With vdW-DF-cx, we obtain for Cs3RbAu2Sb2 (Pm) (remark: doubtful: it includes the strain energy of another functional's geometry) a formation energy of -0.50 eV/atom.
Calculations on VZr$_{2}$CN$_{2}$ (Imm2, No. 44) with HSE06 yield a calculated band gap of 0.00 eV.
With r2SCAN+D4, we obtain for KSr$_{2}$O$_{6}$I (R$\bar{3}$, No. 148) a static dielectric constant of 9.9.
Calculations on rubidium tantalum niobium sulfide (Rb$_{2}$TaNbS$_{6}$) (Imm2, No. 44) with HISS+SOC (remark: doubtful: the cells may differ in a second way, such as a distortion that only some of them made, so their differences needn't come from the stated change) yield a calculated band gap of 2.60 eV.
Calculations on thorium osmium hydride (ThOsH$_{6}$) (R$\bar{3}$m, No. 166) ((10$\bar{1}$0) in-plane biaxial strain of +3%) with LDA+SOC yield a calculated smallest direct gap of 2.216 eV.
With MS0, we obtain for Ti4InN2S (P-6m2) a formation energy of -1.38 eV/atom.
Calculations on sodium lithium mercury iodide (NaLiHg$_{2}$I$_{6}$) (Cm, No. 8) with r2SCAN+D3(BJ) yield a volume of 37.1 Å³/atom.
Calculations on intermetallic Sc$_{3}$CoIn$_{2}$ (P4/mmm, No. 123) with LDA yield a net magnetic moment of 0.00 μB/atom.
Calculations on Y2AuO2 (I4/mmm) with MACE-MPA-0 (machine-learned potential) yield an elastic constant C44 of 3.52 GPa, a Poisson's ratio (Hill average) of 0.381, a longitudinal speed of sound in a polycrystal of 3.757 km/s, a transverse speed of sound in a polycrystal of 1.646 km/s and an elastic Debye temperature of 209.0 K.
Calculations on titanium molybdenum aluminum carbide (Ti$_{2}$MoAlC$_{2}$) (P6$_{3}$mc, No. 186) with PBEsol yield a density of states within about 0.4 eV of the Fermi level of 0.346 states/eV per atom, a shear modulus (Hill average) of 145.5 GPa, a Young's modulus (Hill average) of 349.4 GPa, an elastic constant C11 of 391.6 GPa, an elastic constant C12 of 86.70 GPa and an elastic constant C13 of 112.7 GPa.
With MACE-MPA-0 (machine-learned potential), we obtain for Nb$_{2}$Si$_{3}$C$_{5}$ (P3m1, No. 156) a volume of 12.2 Å³/atom.
With rev-vdW-DF2, we obtain for SnPb$_{2}$S$_{2}$I$_{2}$ (C2/m, No. 12) a formation energy of -0.73 eV/atom.